Simulation summary

Pd9WMgLi [I4/mmm] by r2SCAN+SOC → electronic density of states near the Fermi level (within about 0.4 eV) 0.715 states/eV per atom, alloy formation enthalpy from the P4/mmm parent compounds Mg2WPd9 and Li2WPd9 3.913 meV atom⁻¹
Ni4PdMn [F-43m], neutral nitrogen interstitial (N_i), supercell size: 24 atoms by r²SCAN → electronic density of states near the Fermi level (within about 0.4 eV) 0.981 states/eV per atom, spin polarisation near the Fermi level -53.43 %, highest spin magnetic moment among all atomic sites 4.069 μB
Pd3Ba4 [I-43d], neutral palladium vacancy (VPd), supercell size: 28 atoms by GGA-PBEsol → electronic density of states near the Fermi level (within about 0.4 eV) 0.577 states/eV per atom
Ga2PdSrSi [C2] by MS-PBEl → electronic density of states near the Fermi level (within about 0.4 eV) 0.335 states/eV per atom
Fe9W2Hf [R-3m] by r2SCAN+rVV10 → electronic density of states near the Fermi level (within about 0.4 eV) 0.670 states/eV per atom, spin polarisation near the Fermi level 6.96 %, highest spin magnetic moment among all atomic sites 2.558 μB
mitrofanovite Pt3Te4 [R-3m], platinum-site lithium (LiPt) (next to 3 Pt and 3 Te), on 1 of 12 sublattice sites by r²SCAN → electronic density of states near the Fermi level (within about 0.4 eV) 0.352 states/eV per atom
BaCa3Al8 [Cm] by SG4 → electronic density of states near the Fermi level (within about 0.4 eV) 0.516 states/eV per atom
NiRh2MgN [P4/mmm], nickel-site gallium (GaNi), on 1 of 6 sublattice sites by vdW-DF-C09 → electronic density of states near the Fermi level (within about 0.4 eV) 0.561 states/eV per atom
Ag6SrBa2 [P-31m], neutral carbon interstitial (C_i), supercell size: 27 atoms by optPBE-vdW → electronic density of states near the Fermi level (within about 0.4 eV) 0.427 states/eV per atom
Nb2TaSiC4 [P3m1], neutral tantalum antisite on the silicon site (TaSi), supercell size: 32 atoms by GGA-PBEsol → electronic density of states near the Fermi level (within about 0.4 eV) 0.406 states/eV per atom
Pd4SiP [Fddd] by BEEF-vdW → electronic density of states near the Fermi level (within about 0.4 eV) 0.578 states/eV per atom
GaY8Te4S3 [R-3m], tellurium-site phosphorus (PTe) (site 1 of 2), on 1 of 8 sublattice sites by HSE → electronic density of states near the Fermi level (within about 0.4 eV) 0.308 states/eV per atom